Simulation summary

TiNb, thin film exposing the (110) face, about 10 Å thick, with Ga for the outermost Nb
functional: HSE06
work function: 4.15 eV

ScNi₈P₂(001) in C2/m, no. 12, 13.4 Å film
functional: PBEsol
work function: 4.73 eV

ScZr₄In(010) in Cmmm, no. 65, 7.1 Å film
functional: r²SCAN
work function: 3.86 eV

Nb₃WMo₂, thin film exposing the (010) face, about 8 Å thick ({100} on the underlying tetragonal axes), with Re for the outermost Mo
functional: optB88-vdW
work function: 4.13 eV

Ag₆Al, thin film exposing the (101) face, about 9 Å thick ({771} on the underlying cubic axes)
functional: HISS
work function: 4.09 eV

iridium(101̄1) in R3̄m, no. 166, 11.7 Å film
functional: r²SCAN
work function: 5.48 eV
lab value: Ir (fcc, Fm-3m): work function 5.27 eV

V₂MoAu(110) in P4/mmm, no. 123, 4.4 Å film
functional: HSE06
work function: 4.36 eV

Ta₂MoO₆(001) in P4₂/mnm, no. 136, 8.5 Å film
functional: HSE06
remark: doubtful
work function: 3.50 eV

Ba3MnN3 in P63/m, (0001) surface, 10.9 Å film
functional: r²SCAN+rVV10
work function: 2.60 eV

LaNiBN(100) in P4/nmm, no. 129, 3.7 Å film
functional: PBEsol
work function: 2.81 eV

Hf₄Se(100) in I4̄2d, no. 122, 8.2 Å film
functional: optB88-vdW
work function: 3.17 eV

TiVGe(001) in I4/mmm, no. 139, 13.8 Å film
functional: HSE06
work function: 3.44 eV

PdNiCu(110) in I4mm, no. 107, 5.6 Å film
functional: r²SCAN
work function: 4.68 eV

La₂PtAl(112̄0) in R3m, no. 160, 13.6 Å film
functional: HSE06
work function: 3.25 eV

W7Ag in Cmmm, (010) surface, 11.1 Å film
functional: r²SCAN+rVV10+SOC
work function: 4.89 eV

Co₂Ge₃, thin film exposing the (010) face, about 10 Å thick, with Si for the outermost Ge
functional: LDA
work function: 4.66 eV

Ta₄NiP(101) in P4/mcc, no. 124, 3.8 Å film
functional: r²SCAN+rVV10
work function: 4.13 eV

hafnium monoboride(001) in Cmcm, no. 63, 9.6 Å film
functional: PBEsol
work function: 3.39 eV

ReOF2, Mn substituting for Re in a sheet, 1 in 8
functional: PBEsol
remark: doubtful
work function: 7.08 eV

LaYGe3 in Cmcm, (001) surface, 8.0 Å film
functional: HISS
work function: 3.61 eV

Mg4Au3Ga in P4/mmm, (110) surface, 11.6 Å film
functional: r²SCAN+SOC
work function: 4.08 eV

La₃Co₂Ge₄(010) in C2/m, no. 12, 8.3 Å film
functional: PBEsol
work function: 3.43 eV

ordered W₀.₇₅Mo₀.₂₅C(112̄0) in P6̄m2, no. 187, 7.2 Å film
functional: r²SCAN
work function: 4.60 eV

PtPd₅Cu₆(010) in Cmmm, no. 65, 18.9 Å film
functional: PBEsol
work function: 5.19 eV

ScCoCuIn in F-43m, (110) surface, 6.6 Å film
functional: PBEsol
work function: 4.11 eV

FeRhPd(100) in P4/nmm, no. 129, 5.4 Å film
functional: HSE06
remark: doubtful: the cells may differ in a second way, such as a distortion that only some of them made, so their differences needn't come from the stated change
work function: 4.33 eV

Ag4Cu, (0001) film, about 11 Å thick ({111} on the underlying cubic axes)
functional: HSE06
work function: 4.46 eV

Sr₂P(110) in Fd3̄m, no. 227, 11.0 Å film
functional: HSE06
work function: 2.74 eV

YMnFeGe2, (100) film, about 8 Å thick, with Cr for the outermost Mn
functional: PBEsol
work function: 4.17 eV

MoNi₂, thin film exposing the (001) face, about 8 Å thick ({0001} on the underlying hexagonal axes), with Cu for the outermost Ni
functional: GAM
work function: 4.59 eV

Ti₂GaN, thin film exposing the (112̄0) face, about 9 Å thick (on the ordered crystal's own axes), with Fe for the outermost Ti
functional: HSEsol
remark: doubtful: this k-mesh is coarse for a metal
work function: 4.28 eV

Ta2Co3Sn in P63/mmc, (10-10) surface, 12.9 Å film
functional: PBEsol
work function: 4.51 eV